DFT results

crystal	space group	system	functional	remark	surface energy [J/m²]
Cs2TlRuF6	#225	(110) facet, 13.0-Å-thick slab	DFT-r2SCAN	-	0.1
CaCdPH	#186	(11-20) facet, 6.3-Å-thick slab	r2SCAN+D3(BJ)-ATM	doubtful: it includes the strain energy of another functional's geometry	0.9
AgCuIn2Te4	#121	(100) facet, 9.5-Å-thick slab	DFT-PBEsol	-	0.7
CoPdAu2Sn4	#12	(010) facet, 4.1-Å-thick slab	WC	doubtful: it includes the strain energy of another functional's geometry	1.0
TiRhSi	#62	(100) facet, 12.4-Å-thick slab	rev-vdW-DF2	doubtful: it includes the strain energy of another functional's geometry	2.7
Au4Ag3Sn2	C2/m	(100) surface, 17.5 Å film	SG4	doubtful: it includes the strain energy of another functional's geometry	0.9
RhPt8Al2	#12	(001) facet, 11.8-Å-thick slab	PET-OMat-S (machine-learned potential)	-	1.7
Ti3V2N4	C2/m	(001) surface, 12.4 Å film	DFT-r2SCAN	-	2.7